Simulation summary

[r2SCAN+rVV10] cubic NaCl(100) with an orthorhombic AgCuS(010) overlayer: W_sep = 0.24 J/m2, shortest interfacial contact distance = 2.80 Å, interfacial dipole = 0.12 eV
[r2SCAN+rVV10] Fd-3m Si(100) on P42/nmc HfO2(001): W_sep = 1.36 J/m2, shortest interfacial contact distance = 1.71 Å, interfacial dipole = 0.50 eV
[r2SCAN+rVV10] trigonal Sb₂Te(0001) with a cubic ScPt₃(111) overlayer: W_sep = 1.77 J/m2, shortest interfacial contact distance = 2.54 Å, CPD = 0.52 eV
[r2SCAN+rVV10] Pm-3m HfRu(100) on R-3m Ba3Nb2O8(01-12) (remark: this method failed a lab check: work of separation): W_sep = 1.43 J/m2